First-principles data

formula, symmetry, system, theory, remark, result
CaPdCu, Imma, -, HSE06, -, density of states within about 0.2 eV of the Fermi energy 0.259 states/eV per atom
BaCu2AlS4, I-42m, -, PET-OMAD-S (machine-learned potential), -, incompressibility 66 GPa
TiFe4Au, F-43m, -, r2SCAN, doubtful, formation energy from the elements -0.11 eV per atom
GeSiO4, Cmmm, -, PBEsol, -, formation energy from the elements -2.22 eV per atom
Mo5Si, Cmmm, -, TPSS, doubtful: it includes the strain energy of another functional's geometry, formation energy from the elements -0.07 eV per atom
CaZn2Ge2, C2/m, cell parameters taken from SrZn2Ge2, r2SCAN, -, mean distance to the closest neighbouring atom 2.683 Å; average distance from the Ca site to its 16 nearest neighbors 3.389 Å
CsRb3Se2, P-4m2, on the lattice of CsRb3S2, HSE06, -, calculated VBM–CBM gap 2.75 eV
Ta2Al, P63/mmc, -, r2SCAN, -, density of states within about 0.2 eV of the Fermi energy 0.591 states/eV per atom